DFT results

ZrMo2O8 in C2/m (-1.6% uniaxial strain along [001]) was studied in HSE06+D3(BJ), where its theoretical minimum vertical band gap equals 4.454 eV.
AgCs2SbF6 in No. 225 (constrained to the Cs2KSbF6 lattice) was studied in hybrid DFT (HSE06), where its theoretical minimum vertical band gap equals 4.248 eV and its optical transition energy (median) equals 11.62 eV.